First-principles data

Compound; Symmetry; Case; Functional; Result
tetragonal MgCuAs; No. 129; at 300 K; r2SCAN meta-GGA; "κ_lat 1.6 W/(m K); isotopically pure lattice thermal conductivity 1.7 W/(m K); κ_L at 100 nm grain size 1.3 W/(m K); lattice heat diffusivity 0.68 mm²/s; constant-volume heat capacity 2.40 MJ/(m³ K); heat-capacity-weighted mean anharmonic linewidth relative to frequency (%) 6.8"
cubic SrRh4As12; No. 204; -; r2SCAN meta-GGA; ρ(300 K) 150 μΩ-cm
cervantite (antimony tetroxide); -; conduction electrons; r²SCAN + SOC; "300 K Seebeck coefficient when doped to 1e+18 carriers per cubic centimeter -527 uV/K; 300 K Seebeck coefficient when doped to 1e+19 carriers per cubic centimeter -331 uV/K; 300 K Seebeck coefficient when doped to 1e+20 carriers per cubic centimeter -146 uV/K; 300 K Seebeck coefficient when doped to 1e+21 carriers per cubic centimeter -33 uV/K"
B19 MoRh; No. 51; 3d core orbital of molybdenum, reference: molybdenum, in space group 229; r2SCAN meta-GGA; "binding energy below the Fermi energy 227.47 eV; core-level shift -0.43 eV; core-level shift in the initial-state approximation -0.25 eV; relaxation contribution to the binding energy shift -0.18 eV"